Calculated properties

formula; case; functional; remark; result
silicon-doped GaSb (F-43m) with a dopant concentration of 5.5×10²⁰ atoms/cm³ (3.12% of the antimony replaced); neutral dopants in a periodic supercell, lattice constants fixed at the undoped r2SCAN+rVV10 values, without SOC; TASK on r2SCAN geometries; not checked against measurements; "shift of the valence band edge on doping (aligned at the host's cores) 0.051 eV; spectral weight kept by the valence band edge 100 %; share of the valence band edge on Si 1.3 %; shift of the conduction band edge on doping (aligned at the host's cores) 0.063 eV; spectral weight kept by the conduction band edge 99 %; share of the conduction band edge on Si 1.0 %"
ligand-exchange pathway from WH(CH3)5 + AlH3 to WH2(CH3)4 + AlH2(CH3) in the gas phase; -; transition-state theory with Eckart tunneling on CCSD(T)//ωB97X-D3(BJ); "not checked against measurements; in ωB97M-V at 300 °C it's limited by collisions, so only an upper bound; overstated, as the saddle lies below the reactants; the pair may be trapped as a complex; its basis overbinds saddles with such heavy atoms, so the barrier is probably too low"; "log10 of the rate constant in cm³ molecule⁻¹ s⁻¹ (100 °C, high-pressure limit) -9.4; log10 of the rate constant in cm³ molecule⁻¹ s⁻¹ (200 °C, high-pressure limit) -9.3; log10 of the rate constant in cm³ molecule⁻¹ s⁻¹ (300 °C, high-pressure limit) -9.3; log10 of the rate constant in cm³ molecule⁻¹ s⁻¹ (400 °C, high-pressure limit) -9.2"
CH adsorbate on the Si-terminated (011) surface of IrSi (axis setting b < a < c) precovered with 7.6 Si atoms per nm²; 1.57 nm² surface supercell; rev-vdW-DF2; -; "net Bader charge on the adsorbate -1.87 e; work function change on adsorption -0.17 eV; highest harmonic wavenumber of the adsorbate 3022 cm-1"
hydroxylated α-Al2O3(0001) surface with 15.3 bridging OH groups per nm²; "band of the rock of CH3 bonded to N (mixed with the bend of OH bonded to two Al; the 2nd highest in wavenumber of 3 such; 2 modes per cell) at the reacting site before the step O-H* + O-SiMe2(NMe2)* → (O)2SiMe2* + HNMe2 (earlier: SiMe2(NMe2)2 binds at O-H and loses NMe2 as HNMe2), 1.4 nm² supercell"; rev-vdW-DF2; such values missed their lab check in r2SCAN+rVV10; harmonic wavenumber (intensity-weighted mean) 1146 cm-1